DFT results

We ran r²SCAN on HSE06 geometries on Nb on Zr's site next to Sc on Zr's site in monoclinic ZrO2 [P21/c] (charge +1, spin 1/2, about C1 symmetry, nucleus: Zr with 7 O at 2.06 to 2.26 Å, 2.26 Å from the atom with the most spin) (remark: a lower, rearranged state exists; the isotropic part lacks core polarization; in a test radical the isotropic part was over 25% off the all-electron value) and found that its axial hyperfine parameter b of ⁹¹Zr (defined by A∥ = a + 2b) is 0.37 MHz.